Simulation summary

lithium orthoantimonate (Li3SbO4) (I4/mmm), +0.8% (001) biaxial strain by DFT-PBEsol => lowest optical phonon at the zone centre (negative if imaginary) -111.0 cm⁻¹, mean electronic relative permittivity 4.157, long-wavelength refractive index (mean over directions) 2.039, birefringence (extraordinary less ordinary index) -0.049
tin ditelluride (SnTe2) (P-3m1), in the unit cell of PtTe2 by vdW-DF-cx => lowest optical phonon at the zone centre (negative if imaginary) 159.5 cm⁻¹
D022 TaAl3 (I4/mmm), -1% uniaxial strain along [001] by DFT-PBE => lowest optical phonon at the zone centre (negative if imaginary) 160.1 cm⁻¹
Zr3N (R-3c), -0.75% (0001) biaxial strain by DFT-PBEsol => lowest optical phonon at the zone centre (negative if imaginary) 107.6 cm⁻¹
Sr2RuNbO6 (P4/mmm) by SevenNet-0 (machine-learned potential) => lowest optical phonon at the zone centre (negative if imaginary) 56.78 cm⁻¹
wurtzite gallium monoarsenide (P6_3mc) by DFT-PBE => lowest optical phonon at the zone centre (negative if imaginary) 54.92 cm⁻¹
titanium monosilicide (TiSi) (Cmmm), under uniaxial strain of -3.6% in the [001] direction by DFT-PBE => lowest optical phonon at the zone centre (negative if imaginary) 138.1 cm⁻¹
LaSc2S4Br (P4/mmm), [001], [100] shear strain component = +1.5% by DFT-PBEsol => lowest optical phonon at the zone centre (negative if imaginary) 18.65 cm⁻¹